Simulation summary

At the rVV10 level, orthorhombic Rh₅IrWV [No. 38] (remark: doubtful: it includes the strain energy of another functional's geometry) shows an energy of mixing from W2IrRh5 and V2IrRh5 in the Amm2 structure of -2.804 meV/atom.